Simulation summary

(Sc, Mo) co-doped monoclinic ZrO$_2$ (P21/c) with 12.5% Sc and 6.25% Mo on the cation sites, zero pressure, one Zr$_{26}$Sc$_4$Mo$_2$O$_{64}$ SQS
functional: DFT (r2SCAN)
mean static permittivity (at fixed strain): 21.6
lowest principal static permittivity (at fixed strain): 17.1
middle principal static permittivity (at fixed strain): 22.5
highest principal static permittivity (at fixed strain): 25.0

monoclinic zirconium(IV) oxide, O-site Cl adjacent to Zr-site Ca, charge 0, spin 1/2, on the O site with 3 Zr at a mean 2.09 Å, about C1 symmetry, nucleus: Zr with 7 O at 2.05 to 2.25 Å, 4.5 Å from the atom with the most spin
functional: DD-PBE0 on HSE06 geometries
remark: this charge is never the stable one; the isotropic part lacks core polarization
axial ⁹¹Zr hyperfine coupling b (A∥ = a + 2b): -1.71 MHz

a 6-atom Zn cluster on monolayer 1T-HfS2, lowest form found, unreacted with the surface
functional: DFT (PBEsol)
remark: the same calculation in r2SCAN+rVV10 missed its lab check; a larger cell may hold a lower, longer shape
binding energy per atom against isolated adatoms (positive if bound): 0.60 eV
energy to detach one atom as an isolated adatom: 0.75 eV
energy per atom relative to the bulk metal: 0.75 eV
binding energy per atom against free atoms (positive if bound): 0.83 eV
energy to split into adsorbed clusters of 4 and 2 atoms: 0.81 eV
energy to split into adsorbed clusters of 3 and 3 atoms: 0.19 eV

amorphous oxide with a metal composition of In:Ga:Zn = 1:3:2, In atom (neighbours O at 2.09, 2.12, 2.14 and 2.22 Å; H at 1.79 Å; nearest metal Zn at 3.03 Å; 1.79 Å from the defect) at an O vacancy with one H 2.5 Å away (charge -1; as H on metal; the missing O was bonded to 2 In, 1 Ga and 1 Zn; the metals nearest to the vacant site are In at 1.8 Å, In at 1.9 Å, Ga at 2.3 Å, Zn at 2.5 Å and Zn at 3.7 Å)
functional: DFT (r2SCAN)
remark: such values missed their lab check, which had only other elements; a learned potential made the glass; metals trap two of the electrons, and in HSE06 such forms are almost never as stable as charge +1
quadrupole coupling C_Q of ¹¹⁵In: -104 MHz
field-gradient asymmetry η: 0.64

amorphous Ga-Zn oxide (Ga:Zn = 5:1), O atom (bonded to 3 Ga; 2.48 Å from the defect) at an O vacancy holding two H (charge 0; as two H on metals; the missing O was bonded to 3 Ga; nearest metals Ga at 1.7 Å, Ga at 1.9 Å, Ga at 2.0 Å, Ga at 3.2 Å and Zn at 3.2 Å)
functional: HSE06 on r2SCAN geometries
remark: such values missed their lab check; a learned potential made the glass; includes a lasting rearrangement of the glass
quadrupole coupling C_Q of ¹⁷O: 5.34 MHz

diffusion of the interstitial B in bulk CsCl-type NiAl
functional: DFT (PBEsol)
remark: not checked against measurements
migration barrier: 0.15 eV

amorphous oxide with a metal composition of In:Ga:Zn = 1:3:6, Zn atom (neighbours O at 1.90, 1.96 and 1.98 Å; nearest metal Zn at 2.69 Å; 1.9 Å from the defect) at an O vacancy holding one H (charge 0; as H on metal; the missing O was bonded to 1 Ga and 3 Zn; nearest metals Zn at 1.5 Å, Zn at 1.9 Å, Zn at 2.3 Å, Ga at 2.5 Å and In at 3.6 Å)
functional: HSE06 on r2SCAN geometries
remark: not checked against measurements; a learned potential made the glass; it may ionize in a larger cell; the isotropic part lacks core polarization; this form is never the stable one in HSE06
isotropic ⁶⁷Zn hyperfine coupling: 250 MHz
principal ⁶⁷Zn hyperfine value (smallest in size): 236 MHz
principal ⁶⁷Zn hyperfine value (middle in size): 241 MHz
principal ⁶⁷Zn hyperfine value (largest in size): 274 MHz

zirconium boride (space group P6/mmm, No. 191), Ag hopping between interstitial positions
functional: optB86b-vdW on r2SCAN geometries
remark: not checked against measurements; a lower path may be missing
migration barrier (within the (001) plane): 3.83 eV
upper bound on the migration barrier (in all three dimensions): 4.04 eV
migration barrier as a true interstitial, never resting on a host atom's site: 0.15 eV

copper (space group Fm$\bar{3}$m, No. 225), Co_Cu–Cl_Cu defect pair, supercell size: 108 sites
functional: PBEsol on rescaled r2SCAN geometries
remark: not checked against measurements; only an order of magnitude, with no vibrational entropy
log10 of the equilibrium pairing constant (the pairs' concentration over the product of the lone atoms', all per host atom, in dilute solution at 100 °C): 2.3
log10 of the equilibrium pairing constant (the pairs' concentration over the product of the lone atoms', all per host atom, in dilute solution at 400 °C): 2.0

near-interfacial germanium vacancy in a SiO$_2$/Si$_{0.75}$Ge$_{0.25}$ heterostructure ((110) orientation, Si$_{0.75}$Ge$_{0.25}$ strained to match Si), 4.6 Å into the Si0.75Ge0.25 from interface 2, at a site bonded to 4 Si, Fermi level at the VBM of Si0.75Ge0.25, against Ge
functional: hybrid DFT (HSE06)
remark: one site in one model; a nearby site is lower; a lower state of another sort isn't counted; not checked against measurements
formation energy (charge 0): 3.64 eV

H-saturated Si(111) (one H per top Si) after 5.2 nm⁻² of exchange, Cl replacing H, one impact of a neutral 25 eV Ar atom, incident along the surface normal, on a trajectory passing 1.16 Å from the Cl atom 2.0 Å above the top and 1.16 Å from the Si atom 0.1 Å below the top, substrate at 0 K, at the moment of maximum force on the projectile
functional: DFT (r2SCAN)
remark: not checked against measurements; one trajectory, not a mean
potential energy (relative to the slab at rest and the projectile far away): 8.06 eV

the gas-phase ligand exchange SiHCl3 + BBr3 → SiHBrCl2 + BBr2Cl
functional: transition-state theory with Eckart tunneling on ωB97M-V//ωB97X-D3(BJ)
remark: not checked against measurements
log10 of the rate constant in cm³ molecule⁻¹ s⁻¹ (100 °C, high-pressure limit): -32.0
log10 of the rate constant in cm³ molecule⁻¹ s⁻¹ (200 °C, high-pressure limit): -28.4
log10 of the rate constant in cm³ molecule⁻¹ s⁻¹ (300 °C, high-pressure limit): -26.0
log10 of the rate constant in cm³ molecule⁻¹ s⁻¹ (400 °C, high-pressure limit): -24.4

cassiterite (tin(IV) oxide), Sn-site Cu, total magnetization (μB): 3 for q = 0, 2 for q = -1
functional: HSE06 + one-dimensional multiphonon theory
remark: the spin is unsure; other routes probably dominate; such values missed their lab check badly, and real capture can be far faster
direct multiphonon capture cross-section at 300 K (electron capture at charge 0): 5.1e-22 cm²
direct multiphonon capture cross-section at 150 K (electron capture at charge 0): 1.2e-22 cm²
direct multiphonon capture cross-section at 450 K (electron capture at charge 0): 1.6e-21 cm²
direct multiphonon capture coefficient at 300 K (electron capture at charge 0): 1.2e-14 cm³/s
activation energy of the capture cross-section near 300 K (electron capture at charge 0): 0.07 eV

amorphous InZnO_x (In/Zn = 1/3), O atom (bonded to 1 In and 3 Zn; 3.34 Å from the defect) at interstitial H (charge -1; as a hydroxyl; nearest metals Zn at 2.5 Å, In at 2.5 Å, Zn at 2.6 Å, In at 2.7 Å and Zn at 2.7 Å)
functional: HSE06 on r2SCAN geometries
remark: such values missed their lab check; a learned potential made the glass; it may ionize in a larger cell; metals trap two of the electrons, and in HSE06 such forms are almost never as stable as charge +1
quadrupole coupling C_Q of ¹⁷O: 3.47 MHz

diamond-cubic Ge (space group Fd-3m), interstitial Ti, at the measured lattice, charge +1, spin 3/2, about Td symmetry, nucleus: Ge with 4 Ge at 2.43 to 2.45 Å, 5.0 Å from the atom with the most spin, mean of 4 alike
functional: DD-PBE0 on HSE06 geometries
remark: the isotropic part lacks core polarization
isotropic ⁷³Ge hyperfine coupling a: -6.76 MHz
axial ⁷³Ge hyperfine coupling b (A∥ = a + 2b): 0.01 MHz

(100) face of MgO with no preadsorbed species, etch step CCl4(g) → CCl3 (on 2 Mg) + Cl (on 2 Mg), where the CCl3 is held only through its Cl, with no bond from its C to the surface (CCl4 breaking its C-Cl bond), periodic slab with a lateral area of 1.41 nm²
functional: r2SCAN+rVV10
highest occupied level of the slab (before the step, relative to vacuum): -5.46 eV
lowest unoccupied level of the slab (before the step, relative to vacuum): -1.39 eV

CH$_3$CH(CH$_2$)CH$_3$ adsorbed on Al/Cu-terminated η2-CuAl (001) (b < c < a axis convention)
functional: rev-vdW-DF2
shortest bond from adsorbate C to surface Al: 2.02 Å
C-C bond length within the adsorbate: 1.53 Å

tantalum(III) nitride (space group P$\bar{6}$2m, No. 189), helium trapped by the tantalum vacancy, lowest-energy Ta site, He coordinated by 6 N and 2 Ta
functional: DFT (r2SCAN)
vibrational energy ħω of He in the fixed host (lowest of three modes): 61 meV
vibrational energy ħω of He in the fixed host (middle of three modes): 61 meV
vibrational energy ħω of He in the fixed host (highest of three modes): 78 meV

O atom in an interstitial position near the boundary between orthorhombic HfO$_2$(100) and amorphous SiO$_2$, 1.2 Å inside a-SiO$_2$ from interface 1, coordinated by 2 O (q = +2) or by 1 Hf and 1 Si (q = -2)
functional: HISS
remark: one site in one model; not converged with the cell's size; the same calculation in HSE06 missed its lab check
effective correlation energy U (charge -1): -0.33 eV

zinc-blende boron nitride, B-site Fe, q = -2, S = 3/2, without phonon–carrier scattering, n$_{def}$ = 1×10²⁰ cm⁻³
functional: HSE06 (partly with r2SCAN force constants) + T-matrix and Boltzmann transport
remark: the same calculation in r2SCAN missed its lab check on dopants that give free carriers; leaves out scattering by the defect's spin or reorientation; from a small supercell, whose images affect the defect strongly
lattice thermal conductivity at 300 K (with only the defect's mass change): 407 W/(m K)

amorphous In-Ga oxide (In:Ga = 1:2), O atom (bonded to 4 Ga; to 3 Ga without the defect; 2.31 Å from the defect) at interstitial H (charge -1; as H on metal; nearest metals Ga at 1.5 Å, Ga at 1.9 Å, Ga at 2.8 Å, In at 3.0 Å and Ga at 3.1 Å)
functional: DFT (r2SCAN)
remark: not checked against measurements; a learned potential made the glass; usually not the lowest form at this charge; without the cell's charged background, about 0.2 eV higher per unit of positive charge; with the core hole its sign may differ
initial-state O 1s binding-energy shift (relative to its element's mean in the defect-free film): 0.27 eV
initial-state O 1s binding-energy shift (relative to the same atom without the defect): 0.12 eV

clean NiSi(010) (Pnma setting, b the shortest axis), Si atom (bonded to 2 C and 2 Cl) of intact adsorbed SiMe2Cl2, at a coverage of 0.89/nm²
functional: RPBE ΔSCF on r2SCAN+rVV10 geometries
remark: not checked against measurements; the thin slab distorts; the surface is metastable, as it has a lower form; at best metastable, as a reacted form is lower
core-level Si 2p3/2 binding-energy shift (relative to Si bonded to 2 C and 2 Cl in gaseous SiMe2Cl2, after adding the adsorbate-free surface's work function): -0.91 eV

Sr-doped polar orthorhombic Hf$_{0.5}$Zr$_{0.5}$O$_2$ (Pca2₁) with Sr on 6.25% of cation sites and charge-compensating vacancies on 3.12% of O sites, (001) thin film, 0% epitaxial strain, one Hf$_{15}$Zr$_{15}$Sr$_2$O$_{62}$ SQS supercell, lowest unconstrained path found for ferroelectric switching of 32 f.u.
functional: DFT (r2SCAN)
remark: not checked against measurements
switching barrier: 30.0 meV per formula unit

bare AlN(10-10), C atom (in C12H10Co2O6; bonded to H, 2 C and 2 Co) of reacted dicobalt hexacarbonyl tert-butylacetylene (rearranged), coverage 0.59 per nm²
functional: r2SCAN ΔSCF on r2SCAN+rVV10 geometries
remark: its lab check passed, but had no case like this; other products may be lower; less sure, as electrons probably drifted into a level that the hole pulls down
core-level C 1s binding energy (from the vacuum level of the adsorbate-free surface, calibrated to one measured line): 290.31 eV